Q: What does transition-state theory on r2SCAN+rVV10 give for the reaction WCl5 → WCl4* + Cl* at a full inhibitor layer of bis(dimethylamino)dimethylsilane (bound by SiMe2(NMe2)2 → SiC4H12N* + C2H6N*; 1.1 per nm²), less one molecule per cell, on bare TiN(100) (1.78 nm² cell, gas at 10 Pa) (remark: not checked against measurements; its electronic state is in doubt; with estimated vibrations)?
A: The Arrhenius activation energy for reaction from the adsorbed state (400 °C) is 0.99 eV, the log10 of the first-order pre-exponential factor for reaction of the adsorbed species in s⁻¹ at 400 °C is 13.2, the log10[k(400 °C)/s⁻¹] for the adsorbed precursor state reacting is 5.8, the log10 of the back-reaction rate constant in s⁻¹ at 400 °C is 5.3 and the log10 of the site-normalized forward reaction rate in s⁻¹ at 400 °C, treating the reaction as irreversible is 4.0.

Task: estimate the transition-state theory on r2SCAN+rVV10 result for the reaction [C2H3O2]* + MoCl5 → Cl* + [C2H3O2]MoCl4* at a full inhibitor layer of acetic acid (bound by AcOH → C2H3O2* + ½ H2; 6.8 per nm²) on clean Co(0001) surface (supercell area 1.47 nm², p_gas = 10 Pa) (remark: not checked against measurements; an unconfirmed saddle; each molecule is taken to wait as the bound ion; the adsorbed precursor is ionized, so this holds only at about one per cell; with estimated vibrations).
Answer: Arrhenius activation energy for reaction from the adsorbed state (400 °C) 1.87 eV, log10 of the first-order pre-exponential factor for reaction of the adsorbed species in s⁻¹ at 400 °C 12.1, log10[k(400 °C)/s⁻¹] for the adsorbed precursor state reacting -1.9 and log10 of the site-normalized forward reaction rate in s⁻¹ at 400 °C, treating the reaction as irreversible -2.4

Task: estimate the transition-state theory on rev-vdW-DF2//r2SCAN+rVV10 result for the reaction Si-H* + BuSH → Si-SBu* + H2 (BuSH = butanethiol) on hydrogen-passivated Si0.5Ge0.5(100)-(2×1) surface with a single H on every dimer atom (supercell area 1.22 nm², p_gas = 10 Pa) (remark: this method missed its lab check on sticking probabilities; one random arrangement of the alloy).
Answer: Arrhenius activation energy for reaction from the adsorbed state (250 °C) 1.36 eV, log10[k(250 °C)/s⁻¹] for the adsorbed precursor state reacting -1.2, log10 of the back-reaction rate constant in s⁻¹ at 250 °C -8.4 and base-10 logarithm of the reactive sticking coefficient, 250 °C -15.2

Task: estimate the transition-state theory on HSE06-D3(BJ)//r2SCAN+rVV10 result for the reaction Ru(EtCp)2 → C14H17Ru* + H* (by C-H scission; Ru(EtCp)2 = bis(ethylcyclopentadienyl)ruthenium) at a full inhibitor layer of butylphosphonic acid (bound by BuPO3H2 + OH* → PC4H10O3* + H2O; 5.6 per nm²), less one molecule per cell, on OH-covered Cu2O(100) (5.6 bridging OH per nm²), a model for native Cu oxide (supercell area 1.43 nm², p_gas = 10 Pa) (remark: not checked against measurements; a surface atom is drawn up, over an unknown barrier; from a constrained structure, not a true saddle; the reference layer relaxed to a lower form; with estimated vibrations).
Answer: Arrhenius activation energy for reaction from the adsorbed state (250 °C) 3.59 eV, log10[k(250 °C)/s⁻¹] for the adsorbed precursor state reacting -20.5 and base-10 logarithm of the reactive sticking coefficient, 250 °C -33.0